DFT results

trigonal C2GeNb (P3m1)
functional: SevenNet-l3i5 (machine-learned potential)
K0: 177 GPa

trigonal Br6CaSbTl (P312)
functional: HSE06
E_form: -1.30 eV/atom

tetragonal CoCuP2Y (I-4m2)
functional: PBEsol+DMFT
maximum long-time d-shell magnetic moment in the paramagnetic phase: 0.132 Bohr magnetons
largest instantaneous d-shell magnetic moment: 1.335 Bohr magnetons
quasiparticle mass enhancement: 1.199

tetragonal BaCu2F2Se2Sr (P4mm)
functional: HSE06
calculated minimum direct band gap: 2.708 eV
50th-percentile optical transition energy: 6.905 eV